optB88-vdW//rev-vdW-DF2 run on AlH(CH3)2* dissociation to AlH(CH3)* and CH3* on the Al-terminated RuAl(100) surface at a precoverage of 5.6 Cl nm⁻², supercell area of 1.07 nm² (remark: the same calculation in rev-vdW-DF2 missed its lab check on clean surfaces' barriers; the barrier may be too high, as the path starts above the reactants' lowest state; the search may have missed a lower arrangement of the layer; no saddle was found on the path) finished: ΔE_max of the proposed path vs. adsorbed reactant = 0.75 eV, energy at the proposed path's maximum minus that of the non-interacting adsorbed products = 0.74 eV, highest energy on the proposed pathway, relative to the vapor-phase reactant = -1.53 eV, ΔE_max of the proposed path (covered − clean surface, gas-phase reference) = -0.21 eV
BEEF-vdW on rev-vdW-DF2 geometries run on bare GaN(10-10), ordered monolayer of the carboxylic acid C3H6O2 (R-COOH → RCOO* + H*, R = ethyl, H* on a surface anion), 2.43 molecules per nm², 2 per cell (remark: not checked against measurements) finished: monolayer formation energy per molecule from the uncoated substrate and the vapor (negative values favorable) = -3.28 eV
PBEsol on rescaled r2SCAN geometries run on AlOs (space group Pm-3m, No. 221), free-standing 0.75 nm thick (100) film, 5-layer slab, Al-terminated on both sides (remark: not checked against measurements) finished: energy per atom relative to the bulk crystal at 0 K (excess atoms referenced to Al metal) = 0.237 eV per atom, excess energy normalised by nominal surface area (T = 0 K, extra atoms referred to aluminum metal) = 1.06 J m-2
HSE06 ΔSCF on r2SCAN geometries run on amorphous phase of In-Ga-Zn-O with 2:1:3 cation stoichiometry, Zn atom (neighbours O at 1.90, 1.93, 1.98 and 2.43 Å; nearest metal Zn at 2.82 Å; 3.81 Å from the defect) at an O vacancy (charge +2; the missing O was bonded to 2 Ga and 1 Zn; nearest metals Ga at 1.4 Å, Zn at 2.2 Å, Ga at 2.5 Å, Zn at 2.7 Å and Zn at 2.8 Å) (remark: not checked against measurements; a learned potential made the glass; includes a lasting rearrangement of the glass; without the cell's charged background, about 0.2 eV higher per unit of positive charge) finished: Zn 2p core-level binding energy shift relative to the Zn average in the defect-free film = 0.54 eV
rev-vdW-DF2 run on elementary step CH3CH2I* → CH3CHI* + H* over Mo(110) in the presence of 1.7 adsorbed PhEt molecules per nm², 1.75 nm² cell, PhEt: ethylbenzene (remark: this method missed its lab check on clean surfaces' barriers; the barrier may be far too high, as the path may not begin at the reactant's lowest pose; the layer rearranges into a higher form than its reference, and a lower one may exist; the search may have missed a lower arrangement of the layer; the path may rise further; any barrier to entering the layer is left out; only an estimate, as no saddle converged; further bonds break past the saddle; the top lies below the separated reactants or products) finished: transition-state level on the energy profile, with the gas-phase reactant as zero = -0.77 eV
HSE06 ΔSCF on r2SCAN+rVV10 geometries run on hydroxylated m-ZrO2(-111) slab with 4.5 bridge-bonded OH per nm² of surface, C atom (in C4H13N2Si; bonded to 3 H and N; one of 4 alike) of the adsorbed product of the step O-H* + SiH(NMe2)3 → O-SiH(NMe2)2* + HNMe2, surface coverage 0.75 nm⁻² (remark: not checked against measurements; the product may have lower forms) finished: C 1s CLS (ref.: C bonded to 3 H and N in SiH(NMe2)3 gas) = -0.27 eV
r2SCAN+rVV10 run on silanol-terminated SiO2(101) in the α-cristobalite structure, αOH = 4.9 OH/nm² (single silanols only), reaction O-VO(OiPr)2* + H2O → O-VO(OH)(OiPr)* + iPrOH (co-reactant's ligand exchange; following O-H* + VO(OiPr)3 → O-VO(OiPr)2* + iPrOH; the grafted V is bonded to one O of the surface), 1.63 nm² supercell (remark: not checked against measurements; the reference surface relaxed to a lower form) finished: E_ads before reaction (negative = bound) = -0.69 eV, E(separated products) − E(separated reactants) = 0.37 eV, reaction energy at the most stable site found, from separated reactants to separated products = 0.28 eV, product-complex energy relative to the separated reactants (products adsorbed, not yet desorbed) = -0.48 eV, desorption energy of the gas-phase product = 0.85 eV
DD-r2SCAN run on β-trisilicon tetranitride, O_N-Va_N complex, 3-fold Si-coordinated N site (mean distance 1.73 Å) and 3-fold Si-coordinated N site (mean distance 1.74 Å), total magnetic moment 0 μB for q = 0 and 1 μB for q = -1, metastable configuration for q = -1 finished: (0/-1) level relative to the valence band maximum = 5.08 eV, (0/-1) level's depth below the conduction band minimum = 1.87 eV
HSE06 hybrid DFT run on ZB gallium monoarsenide, Ga_As-Zn_Ga complex, charge 0, spin 1/2, about Cs symmetry, nucleus: Ga with 4 As at 2.45 to 2.46 Å, 6.16 Å from the atom with the most spin, mean of 2 alike (remark: probably depends on the cell's size) finished: site spin magnetisation (Voronoi-cell integration) = 0.017 electrons, net s-electron spin within the atom's projector augmented-wave sphere = 0.001 electrons, l = 1 component of the spin population in the atom's PAW sphere = 0.013 electrons, d-orbital spin population in the atom's PAW sphere = 0.004 electrons
r2SCAN with a full core hole run on non-crystalline Ga-Zn oxide of metal composition Ga:Zn = 1:2, O atom (neighbours Ga at 1.84 Å (which has 4 O), Zn at 1.91 Å (3 O), Zn at 1.92 Å (4 O); 3.41 Å from the defect) at an O vacancy (charge +2; the missing O was bonded to 1 Ga and 3 Zn; nearest metals Zn at 2.3 Å, Zn at 2.8 Å, Zn at 3.3 Å, Zn at 3.3 Å and Zn at 3.6 Å) (remark: such values missed their lab check; a learned potential made the glass; includes a lasting rearrangement of the glass) finished: O K-edge XAS onset shift vs. the same atom in the defect-free structure = 0.40 eV, O K-edge XANES centroid shift (same atom, with defect minus without) = 0.18 eV
r2SCAN with semicore states run on amorphous In-Ga-Zn oxide (In:Ga:Zn = 1:3:6), O atom (bonded to 1 In and 2 Ga at 1.84 to 2.11 Å), defect-free, quenched sample 8 (remark: such values missed their lab check; a learned potential made the glass) finished: ¹⁷O quadrupole coupling C_Q (eQV_zz/h) = 4.81 MHz
HSE06 ΔSCF on r2SCAN+rVV10 geometries run on amorphous HfO2 with 6.7 OH groups/nm², F atom (bonded to Ti; accepting an H bond from O; one of 3 alike) of intact adsorbed TiF4, surface coverage 0.84 nm⁻² (remark: not checked against measurements; one small patch, and a learned potential made the glass; partly dissociated, with a bond stretched by over 18%; a bond of the surface opens) finished: F 1s binding energy minus that of F bonded to Ti in gaseous TiF4 = -3.39 eV